Computed values

1. monoclinic RbLiCu2(SO4)2(OH)·H2O (Cm, monoclinic): r²SCAN magnetisation 0.052 T
2. monoclinic Ac2ZnSnO6 (P21/c, monoclinic): r²SCAN mean Bader charge (Zn) 1.37 e, mean Bader charge (Ac) 2.28 e, mean Bader charge (Sn) 2.50 e, mean Bader charge (O) -1.41 e